Computed values

Within optB88-vdW, SnAg₂MgTe₃Se [Ama2] (remark: doubtful: it includes the strain energy of another functional's geometry) is found to have a ΔE relative to the Cm ordered structure (50% unlike pairs) of 3.711 meV atom⁻¹.